First-principles data

MACE-MPA-0 (machine-learned potential) run on BaMgRu2O8 [I-4] finished: V/N = 14.4 Å3/atom
DFT-PBEsol run on Rh3Cu [P-6m2] finished: V/N = 13.1 Å3/atom
DFT-r2SCAN run on BaSr4SnS6 [C2/m] finished: V/N = 28.2 Å3/atom
DFT-HSE06 run on NiPdPt6Ge4 [Pm] finished: V/N = 15.1 Å3/atom